DFT results

Crystal; Symmetry; System; Method; Result; expt.
RuCo2Ni2Si10; R3m; at 12 GPa; r²SCAN; "lattice parameter along the a axis 3.703 Å; unit-cell parameter c 46.94 Å; calculated density 5.517 g/cm^3; mean NN distance 2.254 Å; min. Ru–1NN distance 2.341 Å; first-shell Ru bond distance (max.) 2.519 Å"; -
Cs₃Hg₃P₂; R-3m; -; HSE06; density of states within about 0.2 eV of the Fermi energy 0.701 states/eV per atom; -
VRuCoAl; P4mm; -; r²SCAN; net magnetization 0.29 μB per atom; -
Mn3B4; Immm; -; LDA; "density of states within about 0.2 eV of the Fermi energy 0.693 states/eV per atom; spin polarisation near the Fermi level 14.45 %; largest local spin magnetic moment μ_spin 1.432 μ_B"; ordered moment = 2.92 μB (orthorhombic, for Mn, 4.2 K, Mn I site)